DFT results

r2SCAN+rVV10 predicts that the reaction Si-CH3 + CH3OH → Si-OCH3 + CH4 of one molecule with one Si-CH3 bond in hydrogenated amorphous SiCN with 39 atomic percent hydrogen (simulated as Si36N22C28H54) (before the molecule arrives at one representative 1.87 Å Si–C bond, attacked Si coordinated by 1 N and 3 C, leaving C by 3 H and 1 Si at 111°, 111° and 112° to that bond) (remark: the glass is a bond-switching model) has a QTAIM charge of the attacked Si center of 2.88 e and a Bader charge of the leaving carbon of -0.70 e.

r2SCAN+rVV10 gives the reaction Si-Si + H2O → Si-OH + H-Si of one molecule with one Si-Si bond in a-SiC:H (42 at.% H, Si40C44H60) (at one 2.31 Å bond picked as typical, with the attacked Si bonded to 1 H, 2 C and 1 Si, and the leaving Si to 2 C and 2 Si at angles of 103°, 113° and 114° to the bond, in the product) (remark: the glass is a bond-switching model) a QTAIM charge of the attacked Si center of 2.89 e, a Bader charge of the leaving silicon of 2.22 e, a net atomic charge of the molecule's O from Bader analysis of -1.45 e and an AIM charge on the hydrogen atom being transferred of -0.69 e.

r2SCAN+rVV10 predicts that the reaction Si-O + H2 → Si-H + H-O of one molecule with one Si-O bond in organosilicate glass (SiCOH) with two methyl groups to three Si (modelled as Si27C18O45H54) (at one 1.61 Å bond picked as typical, with the attacked Si bonded to 4 O, and the leaving O to 2 Si at an angle of 145° to the bond, at the transition state) (remark: the glass is a bond-switching model) has a QTAIM charge of the attacked Si center of 3.22 e, a Bader charge of the leaving oxygen of -1.54 e, a Bader charge on the attacking H atom of the molecule of -0.62 e and an AIM charge on the hydrogen atom being transferred of 0.57 e.